DFT results

At the r2SCAN level, a (110)-oriented surface of ordered W0.4Mo0.6 (#139) (8.9-Å-thick slab) shows a near-Fermi-level density of states (DOS, window half-width ≈ 0.2 eV) of 0.752 states/eV per atom.
According to LDA, La(Ca)^0 (next to 12 Ca) in Ca3La2 (#166) (35-site supercell) has a near-Fermi-level density of states (DOS, window half-width ≈ 0.4 eV) of 1.408 states/eV per atom.
At the PBEsol level, Mg2CoSn (P63/mmc) shows a V/N of 17.9 A^3/atom.
According to HSE06, a neutral Al vacancy (site 2 of 2) in GaAl6P7 (R3) (28-atom cell, from the pure elements) (remark: doubtful: it includes the strain energy of another functional's geometry) has an energy of formation of 5.70 eV.
According to BEEF-vdW, VWIr2 (#74) (remark: doubtful: the cell and its end members may not have kept one structure) has a mixing energy relative to VIr and WIr in the Cmmm structure of 18.44 meV/atom.
According to DD-RSH-CAM, Ge(Sb) in LiCa3SbO6 (#167) (1 out of 4) has a theoretical max. energy gap near E_F of 5.209 eV, a theoretical electronic gap between occupied and empty levels of 1.900 eV, a total spin magnetic moment of the cell of 1 μB and a largest atomic spin magnetic moment of 0.184 μB.
According to r2SCAN+SOC, a neutral N vacancy in Ti3InN (Cmmm) (30-atom cell, from the pure elements) (remark: doubtful: it includes the strain energy of another functional's geometry) has an energy of formation of 4.98 eV.
At the SCAN+rVV10 level, a (10-10)-oriented surface of V2Mo3Cr4 (#164) (14.5-Å-thick slab) shows a theoretical electronic band gap of 0.00 eV.
At the optPBE-vdW level, a (100)-oriented surface of YNiCu (#51) (10.0-Å-thick slab) (remark: doubtful) shows a near-Fermi-level density of states (DOS, window half-width ≈ 0.2 eV) of 0.706 states/eV per atom.
At the HSE12 level, InNbO4 (P2/c) shows a theoretical max. energy gap near E_F of 5.407 eV and a theoretical electronic gap between occupied and empty levels of 5.407 eV.
According to mBEEF, A15 Ta3Pt (remark: doubtful: the average over energy may be far from the value at the Fermi level itself, and can even change the other way) has a near-Fermi-level density of states (DOS, window half-width ≈ 0.4 eV) of 0.946 states/eV per atom.
At the r2SCAN level, Ti3Nb3Ge4 (C2) shows a near-Fermi-level density of states (DOS, window half-width ≈ 0.4 eV) of 0.405 states/eV per atom.
According to HSE06, a (10-10)-oriented surface of EuCdSn (#186) (16.9-Å-thick slab) has a net spin moment of 2.43 Bohr magnetons per atom.
According to LDA, Co(Pt) in 1T-platinum disulfide (16.7% Co-doped) (remark: doubtful) has a total spin magnetic moment of the cell of 0.000 μB and a largest atomic spin magnetic moment of 0.000 μB.
At the HSE06 level, Hg(Ga) in chalcopyrite copper gallium diselenide (1 out of 8) (remark: doubtful: it includes the strain energy of another functional's geometry) shows a substitutional energy of 1.99 eV.
According to PBEsol, a (11-20)-oriented surface of TlCrVI6 (#149) (7.1-Å-thick slab) has a net spin moment of 0.67 Bohr magnetons per atom.
According to PBEsol, a (100)-oriented surface of Ca2SnS4 (#55) (17.6-Å-thick slab) has an E_surf of 0.89 J/m^2.
At the rVV10 level, a 2D sheet of ZrSnSe4 (#36) (layer count 3) shows an ionisation energy of 5.03 eV.
At the HSEsol level, V(Sc)^0 in MgScZn3 (#11) (40-site supercell) shows a near-Fermi-level density of states (DOS, window half-width ≈ 0.4 eV) of 0.396 states/eV per atom.
At the r2SCAN level, Yb4Rh7Sb6 (#229) (remark: doubtful: two programs disagree under PBEsol) shows a near-Fermi-level density of states (DOS, window half-width ≈ 0.4 eV) of 3.596 states/eV per atom.
At the r2SCAN level, a (100)-oriented surface of WTi2VO8 (#65) (9.8-Å-thick slab) (remark: not the ground state) shows a net spin moment of 0.25 Bohr magnetons per atom.
At the HSE06 level, Pt2GeSn (Pmmn) (remark: doubtful: it includes the strain energy of another functional's geometry) shows a heat of formation of -0.62 eV/atom.
At the MS-PBEl level, a (110)-oriented surface of Mg5HfAg4 (#123) (8.9-Å-thick slab) (remark: doubtful: it includes the strain energy of another functional's geometry) shows an E_surf of 1.02 J/m^2.
According to PBEsol, AgTeI (#12) has a separation of the closest pair of atoms of 2.667 Å.
At the LDA level, a 2D sheet of TiP2O6F2 (#164) (layer count 3) shows an ionisation energy of 8.02 eV.
At the r2SCAN level, Sc(Ti) (14-fold site) in Ti5Ni3 (#123) (1 out of 20) shows a near-Fermi-level density of states (DOS, window half-width ≈ 0.4 eV) of 0.998 states/eV per atom.
At the r2SCAN level, SrCaRuCuO6 (#146) shows a largest atomic spin magnetic moment of 1.750 μB.
At the HSE06 level, Al2Ga4NP3As2 (#6) (remark: doubtful: it includes the strain energy of another functional's geometry) shows a mixing energy relative to Ga6NP3As2 and Al6NP3As2 in the Pm structure of 1.112 meV/atom.
At the HISS level, a (010)-oriented surface of CdHg4ZnS6 (#8) (6.1-Å-thick slab) shows an E_vac − E_CBM of 4.06 eV.
At the BLYP level, ScFe2GeC (Cmcm) shows a theoretical electronic band gap of 0.00 eV.
According to TM, Ti(Ta) in TaNb5As2P4 (#1) (1 out of 4) (remark: doubtful: it includes the strain energy of another functional's geometry) has a substitutional energy of -0.23 eV.
According to PBEsol, the (001) surface of V11Ir (Immm) (18.7 Å film) has a near-Fermi-level density of states (DOS, window half-width ≈ 0.2 eV) of 1.192 states/eV per atom.